Calculated properties

When the Mössbauer hyperfine parameters of 119Sn in Sn6Co3Fe2Mn (P2/m, monoclinic) is calculated with r2SCAN, the mean isomer shift against CaSnO3 or SnO2 is 1.83 mm/s.
We ran r2SCAN on the Mössbauer hyperfine parameters of 119Sn in Sn4Sr4O11 (P1, triclinic) and found that its mean isomer shift against CaSnO3 or SnO2 is 0.63 mm/s.
When the Mössbauer hyperfine parameters of 119Sn in Sn4Cu3RhSr2 (P-4m2, tetragonal) is calculated with r2SCAN, the mean isomer shift against CaSnO3 or SnO2 is 1.89 mm/s.
We ran r2SCAN on the Mössbauer hyperfine parameters of 119Sn in Sn4Pt2Ba3 (C2/m, monoclinic) and found that its mean isomer shift against CaSnO3 or SnO2 is 2.02 mm/s.
When the Mössbauer hyperfine parameters of 119Sn in Sn6PdBa (P4/mmm, tetragonal) is calculated with r2SCAN, the mean isomer shift against CaSnO3 or SnO2 is 2.57 mm/s.
We ran r2SCAN on the Mössbauer hyperfine parameters of 119Sn in Sn3Zr2Y4N3 (C2/c, monoclinic) and found that its mean isomer shift against CaSnO3 or SnO2 is 2.09 mm/s.
When the Mössbauer hyperfine parameters of 119Sn in Sn2AlGaSr3 (Imm2, orthorhombic) is calculated with r2SCAN, the mean isomer shift against CaSnO3 or SnO2 is 1.84 mm/s.
When the Mössbauer hyperfine parameters of 119Sn in Sn4In5Sr2 (C2/m, monoclinic) is calculated with r2SCAN, the mean isomer shift against CaSnO3 or SnO2 is 2.33 mm/s.
We ran r2SCAN on the Mössbauer hyperfine parameters of 119Sn in Sn4Ca (Cmcm, orthorhombic) and found that its mean isomer shift against CaSnO3 or SnO2 is 2.52 mm/s.
When the 119Sn Mössbauer spectrum of Ba3Mg7Sn4 (C2/m) is calculated with r2SCAN, the mean isomer shift against CaSnO3 or SnO2 is 1.90 mm/s.
When the 119Sn Mössbauer spectrum of Ag2In4Sn (Cm) is calculated with r2SCAN, the mean isomer shift against CaSnO3 or SnO2 is 2.46 mm/s.
When the Mössbauer hyperfine parameters of 119Sn in Sn3La6N2 (I4/mmm, tetragonal) is calculated with r2SCAN, the mean isomer shift against CaSnO3 or SnO2 is 1.87 mm/s.